Calculated properties

Formula  Space group  Case  Theory  N(E) within ~0.4 eV of EF [states/eV per atom]
nickel digermanide  Fm-3m, no. 225  neutral C in an interstitial position (C_{i}), 24 atoms per supercell  r²SCAN  0.381
La3Ni2IrZn3  P-6, no. 174  -  optB88-vdW  0.648
Ge4SiC  I-4m2, no. 119  -  TPSS  0.101
Nb5Ge  Cmmm, no. 65  neutral Ge vacancy (V_{Ge}), 24 atoms per supercell  HSE  0.664